First-principles data

- the transition state of the gas-phase ligand exchange MoCl5 + SiH(CH3)3 → MoHCl4 + SiCl(CH3)3, doublet path: ωB97X-D3(BJ) breaking Mo–Cl bond length 2.48 Å, bond order (Mayer) of the Mo–Cl bond undergoing cleavage 0.72, breaking Si–H bond length 1.66 Å, bond order (Mayer) of the Si–H bond undergoing cleavage 0.33, bond-forming Mo···H distance 1.72 Å, Mayer bond order of the developing molybdenum–hydrogen bond 0.55
- reactant complex (RC) for MoCl5 + Si(NH2)4 → Mo(NH2)Cl4 + SiCl(NH2)3 in the gas phase, doublet; second reactant: a molecular model of an amino group; surface modeled: silicon nitride: ωB97X-D3(BJ) distance between the Mo and Cl atoms whose bond is broken in the reaction 2.30 Å, molybdenum-chlorine bond order from Mayer analysis for the bond that the reaction breaks 1.08, distance between the Si and N atoms whose bond is broken in the reaction 1.81 Å, silicon-nitrogen bond order from Mayer analysis for the bond that the reaction breaks 0.84, Mo–N separation for the bond created by the reaction 2.27 Å, Mayer bond index of the Mo-N bond that the reaction creates 0.51
- gas-phase reaction MoCl5 + Si(O)(OSiH3)2 → Mo(OSiCl(OSiH3)2)Cl4, second reactant: a molecular model of a silanone, which is an Si=O; surface modeled: silica: ωB97X-D3(BJ) internuclear distance R(Mo-Cl) of the ruptured bond in the reaction product 4.67 Å, Mo-Cl Mayer BO (cleaved bond, product) 0.00, distance between the newly bonded Mo and O atoms in the product 1.77 Å, Mayer bond order of the product's new molybdenum–oxygen bond 1.13, distance between the newly bonded Si and Cl atoms in the product 2.01 Å, Mayer bond order of the product's new silicon–chlorine bond 1.30
- the gas-phase ligand exchange MoOCl4 + AlH(CH3)2 → MoH(O)Cl3 + Al(CH3)2Cl: ωB97X-D3(BJ) R_Mo–Cl (reacting bond in reactant 1) 2.27 Å, Mayer bond order in reactant 1 of the Mo–Cl bond involved in the reaction 1.09, Hirshfeld charge of Mo in the first reactant 0.82 e, R_Al–H (reacting bond in reactant 2) 1.59 Å, Mayer bond order of the reacting Al-H bond in the second reactant 0.94, Hirshfeld charge on Al in the second reactant 0.55 e
- gaseous MoCl3Br, name: bromotrichloromolybdenum: ωB97X-D3(BJ) centre-to-ligand Mo–Cl distance 2.222 Å, d(Mo–Br) 2.363 Å, θ_Br-Mo-Cl 109 degrees, Cl–Mo–Cl angle 110 degrees
- the product complex of the gas-phase reaction MoCl5 + SiH(OSiH3)3 → MoHCl4 + SiCl(OSiH3)3, doublet; second reactant: a molecular model of a hydride; surface modeled: silica: ωB97X-D3(BJ) distance between the Mo and Cl atoms whose bond is broken in the reaction 4.71 Å, molybdenum-chlorine bond order from Mayer analysis for the bond that the reaction breaks 0.00, distance between the Si and H atoms whose bond is broken in the reaction 3.54 Å, silicon-hydrogen bond order from Mayer analysis for the bond that the reaction breaks 0.00, Mo–H separation for the bond created by the reaction 1.64 Å, Mayer bond index of the Mo-H bond that the reaction creates 0.91
- MoBr4 + Al(CH3)2Cl → MoBr3Cl + Al(CH3)2Br (gas-phase ligand exchange): ωB97X-D3(BJ) Mo-Cl bond length in the first product (bond formed by the reaction) 2.22 Å, MBO of the newly formed Mo–Cl bond in product 1 1.13, q_Mo (Hirshfeld, product 1) 0.52 e, distance between the newly bonded Al and Br atoms in the second product 2.27 Å, MBO(Al–Br) for the new bond in the second product 1.12, Hirshfeld charge of the aluminum atom in the second product 0.55 e
- gaseous MoCl2Br⁺, triplet, cation of: bromodichloromolybdenum: ωB97X-D3(BJ) centre-to-ligand Mo–Cl distance 2.151 Å, d(Mo–Br) 2.303 Å, θ_Br-Mo-Cl 115 degrees, Cl–Mo–Cl angle 131 degrees
- gas-phase formation of Mo(SiH3)Cl3 and HCl from MoCl4 and SiH4 by silylation: ωB97X-D3(BJ) R_Mo–Cl (reacting bond in reactant 1) 2.22 Å, Mayer bond order in reactant 1 of the Mo–Cl bond involved in the reaction 1.12, Hirshfeld charge of Mo in the first reactant 0.61 e, R_H–Si (reacting bond in reactant 2) 1.48 Å, Mayer bond order of the reacting H-Si bond in the second reactant 0.96
- reactant complex for MoCl5 + SiF(OH)(OSiH3)2 → Mo(OSiF(OSiH3)2)Cl4 + HCl in the gas phase, doublet; second reactant: a molecular model of a silanol beside a fluoride; surface modeled: silica: ωB97X-D3(BJ) distance between the Mo and Cl atoms whose bond is broken in the reaction 2.30 Å, molybdenum-chlorine bond order from Mayer analysis for the bond that the reaction breaks 1.10, distance between the H and O atoms whose bond is broken in the reaction 0.97 Å, hydrogen-oxygen bond order from Mayer analysis for the bond that the reaction breaks 0.90, Mo–O separation for the bond created by the reaction 2.23 Å, Mayer bond index of the Mo-O bond that the reaction creates 0.28
- the transition state of the gas-phase silylation MoO2Cl2 + SiH2Cl2 → MoO2(SiHCl2)Cl + HCl, singlet path: ωB97X-D3(BJ) breaking Mo–Cl bond length 2.57 Å, bond order (Mayer) of the Mo–Cl bond undergoing cleavage 0.53, breaking H–Si bond length 1.97 Å, bond order (Mayer) of the H–Si bond undergoing cleavage 0.17, bond-forming Mo···Si distance 2.67 Å, Mayer bond order of the developing molybdenum–silicon bond 0.67
- an intermediate of the gas-phase insertion MoOCl3 + SiH2 → MoO(SiH2Cl)Cl2, doublet, with both the old and the new bonds: ωB97X-D3(BJ) distance between the Mo and Cl atoms whose bond is broken in the reaction 2.55 Å, molybdenum-chlorine bond order from Mayer analysis for the bond that the reaction breaks 0.47, Mo–Si separation for the bond created by the reaction 2.46 Å, Mayer bond index of the Mo-Si bond that the reaction creates 0.90, Si–Cl separation for the bond created by the reaction 2.15 Å, Mayer bond index of the Si-Cl bond that the reaction creates 0.87